Relaxed structures from a DFT study of PtF6 adsorbed on Si-terminated PtSi(011) (axes b < a < c) precovered with 5.7 I per nm²

They can include metastable forms and reference structures, such as a clean host or a free molecule. Learned potentials proposed many of the starting structures, and made any amorphous part.

A slab (F6I9Pt49Si48), relaxed in rev-vdW-DF2 with the first 48 atoms held:
112
Lattice="13.2958 0 0 -5.9615 11.8844 0 0 0 27.5" pbc="T T F"
Si 6.135 1.099 6
Si 12.101 1.52 6
Si 1.321 4.07 6
Si 7.286 4.491 6
Si -3.494 7.041 6
Si 2.472 7.462 6
Si 4.988 10.012 6
Si -2.342 10.433 6
Pt 3.877 0.831 6.859
Pt 8.06 2.352 6.859
Pt -0.938 3.802 6.859
Pt 3.245 5.323 6.859
Pt 7.544 6.773 6.859
Pt -1.569 8.294 6.859
Pt 2.729 9.744 6.859
Pt 6.912 11.265 6.859
Pt 10.164 0.376 7.21
Pt 1.167 1.826 7.21
Pt 5.35 3.347 7.21
Pt 9.648 4.797 7.21
Pt 0.535 6.318 7.21
Pt 4.834 7.768 7.21
Pt -4.279 9.289 7.21
Pt 0.019 10.739 7.21
Si 7.906 0.108 8.069
Si 10.422 2.658 8.069
Si 3.091 3.079 8.069
Si 5.607 5.629 8.069
Si -1.723 6.051 8.069
Si 0.793 8.601 8.069
Si 6.758 9.022 8.069
Si -4.021 11.572 8.069
Si 4.608 0.151 9.099
Si 7.124 2.701 9.099
Si -0.206 3.122 9.099
Si 2.31 5.672 9.099
Si 8.275 6.093 9.099
Si -2.505 8.643 9.099
Si 3.461 9.065 9.099
Si 5.977 11.615 9.099
Pt 0.567 0.984 9.958
Pt 4.866 2.433 9.958
Pt 9.049 3.955 9.958
Pt 0.051 5.405 9.958
Pt 4.234 6.926 9.958
Pt 8.533 8.376 9.958
Pt -0.58 9.897 9.958
Pt 3.719 11.347 9.958
Pt 6.942 0.471 10.271
Pt 11.164 1.962 10.26
Pt 2.16 3.456 10.287
Pt 6.364 4.93 10.29
Pt -2.7 6.415 10.254
Pt 1.529 7.91 10.263
Pt 5.822 9.373 10.328
Pt -3.274 10.872 10.287
Si 2.858 1.294 11.11
Si 8.921 1.653 11.115
Si -1.958 4.274 11.067
Si 6.535 7.222 11.134
Si -0.725 7.602 11.092
Si 1.715 10.218 11.093
Si 4.145 4.626 11.159
Si 7.812 10.543 11.157
Si -0.441 1.234 12.22
Si 5.518 1.629 12.249
Si 3.217 7.185 12.201
Si 4.442 10.543 12.235
Si 8.042 4.198 12.273
Si 0.733 4.626 12.261
Si 9.216 7.575 12.291
Si -1.608 10.151 12.257
Pt 10.537 0.967 13.03
Pt 5.675 3.87 13.021
Pt 10.065 5.366 13.024
Pt 0.888 6.936 13.021
Pt 0.401 11.293 12.994
Pt 1.535 2.451 13.05
Pt -1.212 3.404 13.139
Pt 5.173 8.332 13.14
Pt -3.957 9.847 13.079
Pt 3.575 0.489 13.225
Pt 7.867 1.907 13.236
Pt 3.015 4.953 13.242
Pt 7.308 6.438 13.218
Pt -1.762 7.862 13.212
Pt 2.483 9.38 13.183
Pt 6.713 10.874 13.251
Si 9.834 3.133 14.117
Si -0.973 5.684 14.087
Si 0.224 9.078 14.065
Si 3.734 2.807 14.174
Si 7.405 8.713 14.213
Si 1.089 0.409 14.315
Si 2.905 11.557 14.269
Si 4.424 6.484 14.511
I 6.481 5.24 15.617
F -0.585 5.441 15.618
I -2.907 10.989 15.623
I 6.886 0.885 15.72
F 0.082 9.245 15.651
F -2.468 7.715 15.824
I -0.04 1.364 16.334
I 4.094 10.81 16.332
I 9.727 3.554 16.526
I 3.026 6.954 16.512
I 3.787 2.781 16.667
I 7.586 8.685 16.678
F -1.844 9.716 17.661
Pt -2.082 7.792 17.761
F -2.323 5.904 17.913
F -1.778 7.892 19.628

A slab (F6I9Pt49Si48), relaxed in rev-vdW-DF2 with the first 48 atoms held:
112
Lattice="13.2958 0 0 -5.9615 11.8844 0 0 0 27.5" pbc="T T F"
Si 6.135 1.099 6
Si 12.101 1.52 6
Si 1.321 4.07 6
Si 7.286 4.491 6
Si -3.494 7.041 6
Si 2.472 7.462 6
Si 4.988 10.012 6
Si -2.342 10.433 6
Pt 3.877 0.831 6.859
Pt 8.06 2.352 6.859
Pt -0.938 3.802 6.859
Pt 3.245 5.323 6.859
Pt 7.544 6.773 6.859
Pt -1.569 8.294 6.859
Pt 2.729 9.744 6.859
Pt 6.912 11.265 6.859
Pt 10.164 0.376 7.21
Pt 1.167 1.826 7.21
Pt 5.35 3.347 7.21
Pt 9.648 4.797 7.21
Pt 0.535 6.318 7.21
Pt 4.834 7.768 7.21
Pt -4.279 9.289 7.21
Pt 0.019 10.739 7.21
Si 7.906 0.108 8.069
Si 10.422 2.658 8.069
Si 3.091 3.079 8.069
Si 5.607 5.629 8.069
Si -1.723 6.051 8.069
Si 0.793 8.601 8.069
Si 6.758 9.022 8.069
Si -4.021 11.572 8.069
Si 4.608 0.151 9.099
Si 7.124 2.701 9.099
Si -0.206 3.122 9.099
Si 2.31 5.672 9.099
Si 8.275 6.093 9.099
Si -2.505 8.643 9.099
Si 3.461 9.065 9.099
Si 5.977 11.615 9.099
Pt 0.567 0.984 9.958
Pt 4.866 2.433 9.958
Pt 9.049 3.955 9.958
Pt 0.051 5.405 9.958
Pt 4.234 6.926 9.958
Pt 8.533 8.376 9.958
Pt -0.58 9.897 9.958
Pt 3.719 11.347 9.958
Pt 6.943 0.463 10.294
Pt 11.166 1.993 10.312
Pt 2.139 3.427 10.266
Pt 6.372 4.922 10.261
Pt -2.676 6.405 10.293
Pt 1.537 7.912 10.296
Pt 5.799 9.387 10.251
Pt -3.271 10.865 10.274
Si 2.87 1.278 11.098
Si 8.917 1.662 11.123
Si 4.133 4.621 11.069
Si 6.53 7.237 11.065
Si -0.7 7.581 11.124
Si 1.693 10.216 11.137
Si 7.788 10.563 11.111
Si -1.975 4.29 11.189
Si -0.469 1.251 12.239
Si 0.724 4.594 12.196
Si 4.414 10.56 12.229
Si 5.561 1.635 12.263
Si 8.039 4.198 12.292
Si 3.217 7.173 12.264
Si 9.201 7.568 12.252
Si -1.569 10.138 12.253
Pt 1.548 2.396 13.029
Pt 5.681 3.952 13.038
Pt 5.217 8.354 12.997
Pt -3.963 9.873 13.031
Pt 10.519 0.969 13.097
Pt 3.023 4.886 13.144
Pt 9.982 5.323 13.063
Pt 0.902 6.875 13.094
Pt 0.416 11.287 13.102
Pt 3.601 0.444 13.2
Pt 7.88 1.968 13.24
Pt 7.226 6.38 13.159
Pt -1.76 7.935 13.198
Pt 2.476 9.351 13.204
Pt 6.699 10.864 13.204
Pt -1.156 3.433 13.281
Si 3.78 2.75 14.073
Si 4.96 6.128 14.094
Si 7.438 8.685 14.091
Si 9.9 3.129 14.227
Si 0.239 9.02 14.175
Si 1.131 0.329 14.281
Si 2.882 11.536 14.278
Si -0.33 5.373 14.54
F 4.547 6.373 15.62
I -2.427 6.624 15.591
I 6.926 0.947 15.675
F 3.909 2.659 15.668
I -2.828 11.157 15.764
F 6.497 4.257 16.068
I -0.167 1.015 16.31
I 3.976 10.437 16.256
I 1.09 4.919 16.53
I 7.603 8.185 16.486
I 9.748 3.231 16.696
I 0.204 9.116 16.665
F 5.897 2.211 17.787
Pt 6.089 4.134 17.963
F 6.282 6.027 18.162
F 5.71 3.982 19.812

A slab (F6I9Pt49Si48), relaxed in rev-vdW-DF2 with the first 48 atoms held:
112
Lattice="13.2958 0 0 -5.9615 11.8844 0 0 0 27.5" pbc="T T F"
Si 6.135 1.099 6
Si 12.101 1.52 6
Si 1.321 4.07 6
Si 7.286 4.491 6
Si -3.494 7.041 6
Si 2.472 7.462 6
Si 4.988 10.012 6
Si -2.342 10.433 6
Pt 3.877 0.831 6.859
Pt 8.06 2.352 6.859
Pt -0.938 3.802 6.859
Pt 3.245 5.323 6.859
Pt 7.544 6.773 6.859
Pt -1.569 8.294 6.859
Pt 2.729 9.744 6.859
Pt 6.912 11.265 6.859
Pt 10.164 0.376 7.21
Pt 1.167 1.826 7.21
Pt 5.35 3.347 7.21
Pt 9.648 4.797 7.21
Pt 0.535 6.318 7.21
Pt 4.834 7.768 7.21
Pt -4.279 9.289 7.21
Pt 0.019 10.739 7.21
Si 7.906 0.108 8.069
Si 10.422 2.658 8.069
Si 3.091 3.079 8.069
Si 5.607 5.629 8.069
Si -1.723 6.051 8.069
Si 0.793 8.601 8.069
Si 6.758 9.022 8.069
Si -4.021 11.572 8.069
Si 4.608 0.151 9.099
Si 7.124 2.701 9.099
Si -0.206 3.122 9.099
Si 2.31 5.672 9.099
Si 8.275 6.093 9.099
Si -2.505 8.643 9.099
Si 3.461 9.065 9.099
Si 5.977 11.615 9.099
Pt 0.567 0.984 9.958
Pt 4.866 2.433 9.958
Pt 9.049 3.955 9.958
Pt 0.051 5.405 9.958
Pt 4.234 6.926 9.958
Pt 8.533 8.376 9.958
Pt -0.58 9.897 9.958
Pt 3.719 11.347 9.958
Pt 6.94 0.467 10.264
Pt 11.173 1.959 10.254
Pt 2.174 3.457 10.313
Pt 6.341 4.939 10.335
Pt -2.697 6.42 10.256
Pt 1.533 7.897 10.259
Pt 5.811 9.378 10.307
Pt -3.266 10.887 10.312
Si 8.929 1.656 11.073
Si -1.959 4.277 11.064
Si 6.524 7.234 11.134
Si -0.719 7.6 11.093
Si 1.716 10.212 11.062
Si 7.802 10.549 11.131
Si 2.882 1.301 11.178
Si 4.139 4.601 11.247
Si -0.486 1.23 12.204
Si 5.542 1.61 12.203
Si 3.21 7.17 12.205
Si 8.029 4.209 12.254
Si 0.751 4.61 12.252
Si 9.214 7.592 12.282
Si -1.607 10.151 12.258
Si 4.388 10.56 12.27
Pt 10.493 0.982 13.016
Pt 1.483 2.365 12.962
Pt 10.052 5.373 13.027
Pt 0.868 6.927 13.021
Pt 0.392 11.311 13.026
Pt -1.234 3.403 13.136
Pt 5.668 3.808 13.119
Pt 5.175 8.37 13.1
Pt -3.954 9.883 13.107
Pt 7.847 1.919 13.174
Pt 7.319 6.455 13.213
Pt -1.777 7.867 13.205
Pt 2.431 9.356 13.151
Pt 6.686 10.866 13.201
Pt 3.63 0.498 13.347
Pt 3.066 5.031 13.341
Si 9.798 3.147 14.098
Si -0.986 5.681 14.085
Si 0.186 9.087 14.086
Si 2.667 11.652 14.109
Si 1.147 0.322 14.23
Si 7.39 8.725 14.202
Si 4.402 2.417 14.589
Si 4.415 6.647 14.568
I 6.418 5.33 15.631
F -0.564 5.406 15.607
F 0.053 9.231 15.676
I -2.866 10.895 15.677
I 2.488 3.713 15.776
F -2.51 7.574 15.891
I -0.228 0.921 16.252
I 9.586 3.578 16.495
I 3.154 11.349 16.494
I 5.729 1.665 16.574
I 3.228 7.445 16.597
I 7.517 8.715 16.67
Pt -2.124 7.64 17.822
F -2.071 9.584 17.762
F -2.175 5.733 17.941
F -1.809 7.732 19.688

A slab (F6I9Pt49Si48), relaxed in rev-vdW-DF2 with the first 48 atoms held:
112
Lattice="13.2958 0 0 -5.9615 11.8844 0 0 0 27.5" pbc="T T F"
Si 6.135 1.099 6
Si 12.101 1.52 6
Si 1.321 4.07 6
Si 7.286 4.491 6
Si -3.494 7.041 6
Si 2.472 7.462 6
Si 4.988 10.012 6
Si -2.342 10.433 6
Pt 3.877 0.831 6.859
Pt 8.06 2.352 6.859
Pt -0.938 3.802 6.859
Pt 3.245 5.323 6.859
Pt 7.544 6.773 6.859
Pt -1.569 8.294 6.859
Pt 2.729 9.744 6.859
Pt 6.912 11.265 6.859
Pt 10.164 0.376 7.21
Pt 1.167 1.826 7.21
Pt 5.35 3.347 7.21
Pt 9.648 4.797 7.21
Pt 0.535 6.318 7.21
Pt 4.834 7.768 7.21
Pt -4.279 9.289 7.21
Pt 0.019 10.739 7.21
Si 7.906 0.108 8.069
Si 10.422 2.658 8.069
Si 3.091 3.079 8.069
Si 5.607 5.629 8.069
Si -1.723 6.051 8.069
Si 0.793 8.601 8.069
Si 6.758 9.022 8.069
Si -4.021 11.572 8.069
Si 4.608 0.151 9.099
Si 7.124 2.701 9.099
Si -0.206 3.122 9.099
Si 2.31 5.672 9.099
Si 8.275 6.093 9.099
Si -2.505 8.643 9.099
Si 3.461 9.065 9.099
Si 5.977 11.615 9.099
Pt 0.567 0.984 9.958
Pt 4.866 2.433 9.958
Pt 9.049 3.955 9.958
Pt 0.051 5.405 9.958
Pt 4.234 6.926 9.958
Pt 8.533 8.376 9.958
Pt -0.58 9.897 9.958
Pt 3.719 11.347 9.958
Pt 2.127 3.435 10.248
Pt -2.701 6.398 10.241
Pt 6.952 0.459 10.286
Pt 11.165 1.958 10.296
Pt 6.375 4.928 10.263
Pt 1.543 7.937 10.284
Pt 5.801 9.376 10.259
Pt -3.263 10.873 10.257
Si 2.858 1.293 11.087
Si 8.928 1.632 11.133
Si -1.965 4.263 11.092
Si 4.128 4.619 11.073
Si 6.534 7.234 11.095
Si -0.72 7.597 11.106
Si 7.79 10.562 11.089
Si 1.702 10.226 11.182
Si 0.735 4.604 12.245
Si 4.407 10.557 12.227
Si -0.451 1.21 12.288
Si 5.535 1.655 12.259
Si 8.037 4.188 12.29
Si 3.255 7.205 12.265
Si 9.232 7.566 12.306
Si -1.588 10.125 12.271
Pt 1.548 2.407 13.018
Pt 5.684 3.971 13.045
Pt 10.048 5.347 13.046
Pt 0.939 6.928 13.012
Pt 5.25 8.359 13.039
Pt -3.923 9.899 13.012
Pt 10.519 0.942 13.148
Pt 3.021 4.908 13.144
Pt 0.346 11.273 13.06
Pt 3.583 0.456 13.185
Pt 7.849 1.95 13.205
Pt -1.216 3.393 13.174
Pt 7.264 6.37 13.187
Pt -1.762 7.832 13.244
Pt 6.709 10.826 13.192
Pt 2.523 9.393 13.297
Si 1.319 0.183 14.14
Si 3.785 2.772 14.11
Si -0.916 5.668 14.083
Si 4.969 6.146 14.109
Si 7.518 8.664 14.118
Si 0.27 9.057 14.12
Si 9.808 3.129 14.16
Si 3.249 11.361 14.557
I 7.111 0.619 15.608
I -1.362 8.775 15.973
I -0.131 5.029 16.334
I 4.213 6.666 16.39
I 0.921 0.452 16.518
I 4.156 2.796 16.495
I 9.364 3.641 16.529
I 8.086 8.204 16.464
F -1.677 11.683 16.499
I 4.465 10.78 16.625
F 0.244 10.272 17.812
F 5.924 1.07 18.305
F -2.401 9.859 18.394
Pt -1.231 11.416 18.399
F 3.265 0.691 18.886
F -0.785 11.136 20.229
